Computed values

[DFT-PBE] LaAu2Si2 (lanthanum gold silicide) in I4/mmm, #139, neutral Si-on-Au antisite defect (Si_Au), 25-atom cell: density of states within about 0.4 eV of the Fermi level = 0.304 states/eV per atom
[DFT (LDA)] rock-salt YAs in Fm-3m, neutral Y vacancy, 32-atom cell: density of states within about 0.4 eV of the Fermi level = 0.272 states/eV per atom
[TPSS] InGaSe2 in P2/m (remark: doubtful: it includes the strain energy of another functional's geometry): formation energy = -0.4 eV per atom
[PET-OMat-S (machine-learned potential)] TiSnS4 in Imma, (110) surface, 10.2 Å film: surface energy = 0.2 J/m²
[HSE06@PBE] 4H-CdI2 in P63mc, sheet, 2 layers: electron affinity = 3.7 eV
[SevenNet-l3i5 (machine-learned potential)] CsAuO in I4/mmm: bulk modulus = 23 GPa
[DFT-PBEsol] In3P2As in P3m1, #156, (11-20) surface plane, 8.4 Å film: surface energy = 0.6 J/m²
[HSE06@PBE] α-cristobalite SiO2 in P41212, #92, neutral Si-site vacancy (V_Si), 24-atom cell: theoretical widest gap near the Fermi level = 3.734 eV, theoretical gap between filled and empty levels = 2.124 eV, net spin moment of the cell = 4 μB, largest spin moment on one atom = 0.566 μB; vs experimental value: undoped SiO2 (phase not stated): band gap 9.0 eV (300 K)
[DFT-PBE] CdNiTiTe4 (cadmium nickel titanium telluride), freestanding sheet: density of states within about 0.4 eV of the Fermi level = 0.830 states/eV per atom, spin polarisation near the Fermi level = -0.59 %
[DFT-PBEsol] wurtzite AlAs in P63mc: lattice constant a = 4.004 Å, lattice constant c = 6.581 Å
[PBE+D3(BJ)] WMo3STe7 in Pm, Cl substituting for S, 1 in 4: density of states within about 0.4 eV of the Fermi level = 0.342 states/eV per atom
[PET-OMat-S (machine-learned potential)] MgZnGeO4 in I212121, neutral Mg vacancy, 28-atom cell, from the pure elements: formation energy = 8.8 eV
[SevenNet-0+D3(BJ) (machine-learned potential)] W2MoS3Se3 in Cm: shear modulus (Hill average) = 22.68 GPa, Young's modulus (Hill average) = 60.36 GPa, Poisson's ratio (Hill average) = 0.331
[DFT-PBE] TeSe in C2, #5, (100) surface plane, 16.5 Å film: surface energy = 0.3 J/m²
[optB86b-vdW] Sn2Si3CGe4 in Imm2: density of states within about 0.4 eV of the Fermi level = 0.145 states/eV per atom
[DFT-PBE] rock-salt VC in Fm-3m, #225, (001) surface plane, 14.6 Å film: density of states within about 0.2 eV of the Fermi level = 0.598 states/eV per atom